First-principles data

Within B2GP-PLYP-D3(BJ)//ωB97X-D3(BJ), the gas-phase dissociative ionization e⁻ + ZnCl(dmp) → ZnCl⁺ + dmp + 2 e⁻ (dmp: 3-dimethylaminopropyl) (remark: not checked against measurements) is found to have a thermochemical threshold energy at 0 K of 12.50 eV.

Within r2SCAN+rVV10//rev-vdW-DF2, the formation of adsorbed Cp and SiH from adsorbed cyclo[CH(SiH)CHCHCHCH] on silicon-terminated C49-TiSi2(021) (axis convention a < c < b) (remark: not checked against measurements) is found to have a reaction energy (each species adsorbed separately) of 0.12 eV.

Within ωB97M-V//ωB97X-D3(BJ), an intermediate of the gas-phase oxidative addition RuH2(PF3)3 + H2 → RuH4(PF3)3 (singlet, with both the old and the new bonds) (remark: not checked against measurements) is found to have an enthalpy at 298 K relative to the separated reactants of -91.1 kJ/mol.

Within harmonic transition-state theory on optB88-vdW//rev-vdW-DF2, N(CH3)2 transfer from Al(N(CH3)2)3I* to the Al-terminated Al3Ti(110) surface to give Al(N(CH3)2)2I* and N(CH3)2* (remark: the same calculation in rev-vdW-DF2 missed its lab check on barriers) is found to have a log10 of the forward rate constant in s⁻¹ (200 °C) of 8.6, a log10 of the forward rate constant in s⁻¹ (300 °C) of 9.4, a log10 of the forward rate constant in s⁻¹ (400 °C) of 9.9 and a log10 of the backward rate constant in s⁻¹ (300 °C, per site at unit coverages) of 0.3.

Within RPBE//rev-vdW-DF2, BO adsorbed on W(110) (remark: the same calculation in rev-vdW-DF2 missed its lab check) is found to have a formation energy (against BH3(g), H2O(g) and H2(g)) of -2.08 eV.

Within r2SCAN+rVV10, SOCl2 adsorbed on the amorphous HfO2 surface carrying 6.7 OH per square nanometre (coverage 0.84 per nm², intact) (remark: one small patch, and a learned potential made the glass; at best metastable, as a reacted form is lower in r2SCAN+rVV10) is found to have a shortest bond from adsorbate O to surface Hf of 2.62 Å, a shortest hydrogen bond (O-H···Cl, from the surface's H to the acceptor) of 2.39 Å, a largest change in S-Cl bond length on adsorption of 0.064 Å and a largest change in S-O bond length on adsorption of 0.012 Å.

polar o-Hf0.5Zr0.5O2 with 3.12% of the cations replaced by Pb and 1.56% of the O sites left vacant as compensation (stress-free, one quasi-random Zr16Hf15PbO63 cell, lowest unconstrained path found for polarization reversal in 32 formula units) was studied in HSE06 on r2SCAN+rVV10 geometries (remark: not checked against measurements; the saddle is unconfirmed), where its switching barrier equals 45.1 meV per formula unit.

Within harmonic transition-state theory on r2SCAN+rVV10//rev-vdW-DF2, the CH2CH + O → C2H2 + OH reaction with all species adsorbed on Ru(10-11) (remark: the same calculation in rev-vdW-DF2 missed its lab check on barriers) is found to have a log10 of the forward rate constant in s⁻¹ (200 °C, per site at unit coverages) of 4.2, a log10 of the forward rate constant in s⁻¹ (300 °C, per site at unit coverages) of 5.8, a log10 of the forward rate constant in s⁻¹ (400 °C, per site at unit coverages) of 6.9 and a log10 of the backward rate constant in s⁻¹ (300 °C, per site at unit coverages) of 4.0.

Within r2SCAN+rVV10, a tetragonal BaTiO3(001) film (space group P4mm) between two short-circuited RuO2-terminated SrRuO3(001) electrodes (17 cation planes thick, ending in BaO, at -2% biaxial strain, cubic perovskite SrRuO3 strained to fit the film, abrupt single-domain model, planes counted from the interface that the polarization points away from) (remark: not checked against measurements) is found to have a mean cation Bader charge in cation plane 13 of 1.56 e, a mean cation Bader charge in cation plane 14 of 2.29 e, a mean cation Bader charge in cation plane 15 of 1.56 e, a mean cation Bader charge in cation plane 16 of 2.28 e and a mean cation Bader charge in cation plane 17 of 1.56 e.

Within HSE06 (partly with r2SCAN force constants) + Boltzmann transport (3- and 4-phonon and isotope scattering), B3 AlAs (300 K, relaxation-time approximation) is found to have a phonon mean free path (below which 10% of the heat is carried) of 77 nm, a phonon mean free path (below which 50% of the heat is carried) of 370 nm and a phonon mean free path (below which 90% of the heat is carried) of 1900 nm.

Within scalar-relativistic MP2, a pair of neutral Pd and Os atoms in vacuum (lowest electronic state found, relative to the separate atoms) (remark: not checked against measurements; lacks spin-orbit coupling, which matters here) is found to have an interaction energy (2 Å apart) of -0.375 eV and an interaction energy (2.2 Å apart) of -1.597 eV.

Within TASK on r2SCAN geometries, Ge (Fd-3m) with In on 1.85% of the Ge sites (8.1×10²⁰ cm⁻³) (periodic array of neutral dopants, at the undoped r2SCAN lattice, no spin-orbit coupling, conduction band edge taken at L) (remark: not checked against measurements) is found to have a shift of the valence band edge on doping (aligned at the host's cores) of 0.190 eV, a spectral weight kept by the valence band edge of 90 %, a share of the valence band edge on In of 5.2 %, a shift of the conduction band edge on doping (aligned at the host's cores) of 0.072 eV, a spectral weight kept by the conduction band edge of 95 % and a share of the conduction band edge on In of 0.6 %.

Within r2SCAN+rVV10, the band of the Al-O stretch of OH bonded to two Al (mixed with the motion of the slab's own bonds; 2 modes per cell) at the reacting site after the step O-H* + O-HfCl3* → (O)2HfCl2* + HCl (earlier: HfCl4 binds at O-H and loses Cl as HCl) on hydroxylated α-Al2O3(0001), with 15.3 bridging OH per nm² (1.4 nm² cell) (remark: the product may have lower forms; less sure, as it couples to atoms that were held) is found to have a share of the named motion in the band of 47 %.

the gas-phase DEA reaction RhH(PF3) + e⁻ → Rh(PF3) + H⁻ was studied in CCSD(T)//ωB97X-D3(BJ) (remark: not checked against measurements), where its thermochemical threshold energy at 0 K equals 2.17 eV.

Within scalar-relativistic r2SCAN, a pair of neutral Al and Bi atoms in vacuum (lowest electronic state found, head-on collision, by centre-of-mass energy) (remark: not checked against measurements; lacks spin-orbit coupling, which matters here) is found to have a distance of closest approach (at 1 eV) of 1.986 Å, a distance of closest approach (at 3 eV) of 1.855 Å, a distance of closest approach (at 10 eV) of 1.628 Å, a distance of closest approach (at 30 eV) of 1.366 Å and a distance of closest approach (at 100 eV) of 1.072 Å.

Within optB86b-vdW, a bilayer of H-MoSTe (Te-Mo-S from the bottom) on MoSe2 midway between AbA BaB and AbA CbC stacking (sites lettered from the bottom, anions in capitals, strained to a common lattice) (remark: not checked against measurements; sensitive to the choice of valence shells) is found to have an energy relative to AbA BaB stacking of 32.70 meV per unit cell and an interlayer spacing between the facing atomic planes of 3.515 Å.